First-principles data

## Ir3Co4 (space group P-1), (010)-oriented surface, film thickness 10.4 Å
PBEsol results
density of states within about 0.2 eV of the Fermi level: 1.438 states/eV per atom
spin polarisation near the Fermi level: -17.40 %
largest spin moment on one atom: 1.625 μB

## SrAgIn (space group P-62m), (10-10)-oriented surface, film thickness 20.2 Å
r²SCAN+SOC results
density of states within about 0.2 eV of the Fermi level: 0.559 states/eV per atom

## Sc2ZrO (space group Cmmm), (100)-oriented surface, film thickness 7.2 Å
MVS results
density of states within about 0.2 eV of the Fermi level: 0.846 states/eV per atom

## Nb4W3, thin film exposing the (0001) face, thickness ≈ 13 Å, indexed as {111} in the underlying cubic cell
r2SCAN results
remark: doubtful
density of states within about 0.2 eV of the Fermi level: 0.786 states/eV per atom

## Ca3PdZn8 (space group C2/m), (100) surface, 8.7 Å film
PBEsol results
density of states within about 0.2 eV of the Fermi level: 0.506 states/eV per atom

## CaPdAgSi2 (space group I-4m2), (100)-oriented surface, film thickness 6.3 Å
LDA results
remark: doubtful
density of states within about 0.2 eV of the Fermi level: 0.625 states/eV per atom

## Y2Pt6Al (space group C2/m), (001)-oriented surface, film thickness 12.0 Å
r2SCAN results
density of states within about 0.2 eV of the Fermi level: 0.434 states/eV per atom

## Mg6PtGa2 (space group P-62m)
HSE06 results
remark: doubtful
density of states within about 0.2 eV of the Fermi level: 0.295 states/eV per atom

## UAsS (space group P4/nmm), (100) surface, 7.6 Å film
PBEsol results
density of states within about 0.2 eV of the Fermi level: 2.031 states/eV per atom
spin polarisation near the Fermi level: 78.80 %
largest spin moment on one atom: 1.764 μB

## PdAu2Al6 (space group Immm)
HSEsol+SOC results
density of states within about 0.2 eV of the Fermi level: 0.288 states/eV per atom

## WPt3Cu2 (space group P4/mmm), (110)-oriented surface, film thickness 3.9 Å
MS-PBEl results
density of states within about 0.2 eV of the Fermi level: 0.825 states/eV per atom

## SrRuGe3 (space group I4mm), (100) surface, 13.3 Å film
HSE06 results
density of states within about 0.2 eV of the Fermi level: 0.423 states/eV per atom

## CoPdNi2 (space group I-4m2)
r2SCAN results
density of states within about 0.2 eV of the Fermi level: 1.075 states/eV per atom
mean Fermi velocity: 2.916 10⁵ m/s
spin polarisation near the Fermi level: -75.94 %
largest spin moment on one atom: 2.008 μB

## RuB (space group P6_3/mmc), (10-10)-oriented surface, film thickness 4.9 Å
r2SCAN results
density of states within about 0.2 eV of the Fermi level: 0.535 states/eV per atom

## Y2SiSe (space group I41/amd), (101) surface, 10.3 Å film
MS0 results
density of states within about 0.2 eV of the Fermi level: 0.090 states/eV per atom

## Sc2Fe3Al (space group P6_3/mmc), (10-10)-oriented surface, film thickness 8.6 Å
HSE06 results
density of states within about 0.2 eV of the Fermi level: 0.451 states/eV per atom
spin polarisation near the Fermi level: 18.19 %
largest spin moment on one atom: 2.925 μB

## BaZnIn3 (space group I4mm), (100) surface, 4.7 Å film
PBEsol+D3(BJ) results
density of states within about 0.2 eV of the Fermi level: 0.589 states/eV per atom

## La3Te2S (space group P-3m1), (10-10)-oriented surface, film thickness 11.2 Å
LDA results
density of states within about 0.2 eV of the Fermi level: 0.833 states/eV per atom

## Zr3ZnO (space group Cmcm), (110)-oriented surface, film thickness 9.7 Å
HSE06 results
density of states within about 0.2 eV of the Fermi level: 0.603 states/eV per atom

## MgLa2 (space group Cmcm), (001)-oriented surface, film thickness 11.4 Å
SCAN+rVV10 results
remark: doubtful: the cells may differ in a second way, such as a distortion that only some of them made, so their differences needn't come from the stated change
density of states within about 0.2 eV of the Fermi level: 1.109 states/eV per atom

## MnIr2Al4 (space group R-3m), (0001)-oriented surface, film thickness 20.1 Å
PBEsol+SOC results
density of states within about 0.2 eV of the Fermi level: 0.421 states/eV per atom
largest spin moment on one atom: 3.056 μB
largest orbital moment on one atom, in size: 0.056 μB

## Y3RhPd2InSn2 (space group Amm2), (010)-oriented surface, film thickness 13.3 Å
HSE06 results
remark: doubtful
density of states within about 0.2 eV of the Fermi level: 0.280 states/eV per atom

## Hf5Co4Pd (space group P4/mmm), (110) surface, 8.8 Å film
PBEsol results
density of states within about 0.2 eV of the Fermi level: 0.753 states/eV per atom
spin polarisation near the Fermi level: 4.80 %
largest spin moment on one atom: 0.296 μB

## CaAgGe2 (space group Pnma), (110)-oriented surface, film thickness 9.2 Å
HSE06 results
remark: doubtful
density of states within about 0.2 eV of the Fermi level: 0.244 states/eV per atom

## VPd3 (space group Pm-3m), (111) surface, 8.9 Å film
BEEF-vdW results
density of states within about 0.2 eV of the Fermi level: 1.181 states/eV per atom
spin polarisation near the Fermi level: 55.71 %
largest spin moment on one atom: 1.859 μB

## L12 ZrPt3 (space group Pm-3m), (111)-oriented surface, film thickness 4.6 Å
r²SCAN+D3(BJ) results
density of states within about 0.2 eV of the Fermi level: 0.911 states/eV per atom

## BaAuGa2 (space group Cmcm), (001)-oriented surface, film thickness 14.4 Å
PBEsol results
density of states within about 0.2 eV of the Fermi level: 0.561 states/eV per atom

## BaDy2NiO5 (space group Immm), (100)-oriented surface, film thickness 7.5 Å
PBEsol results
density of states within about 0.2 eV of the Fermi level: 1.440 states/eV per atom
spin polarisation near the Fermi level: -99.93 %
largest spin moment on one atom: 4.875 μB

## Zr2RuZn (space group P4/mmm), (110)-oriented surface, film thickness 11.5 Å
LDA results
density of states within about 0.2 eV of the Fermi level: 0.583 states/eV per atom

## Y4RhNi (space group C2/c), (001)-oriented surface, film thickness 5.0 Å
HSE06 results
density of states within about 0.2 eV of the Fermi level: 0.691 states/eV per atom

## Pt3Cu4 (space group I4/mmm), (101)-oriented surface, film thickness 8.2 Å
HSEsol results
density of states within about 0.2 eV of the Fermi level: 0.441 states/eV per atom

## TiAuAl, thin film exposing the (11-20) face, approximately 11 Å thick, with In on the outermost Al sites
r2SCAN results
density of states within about 0.2 eV of the Fermi level: 0.927 states/eV per atom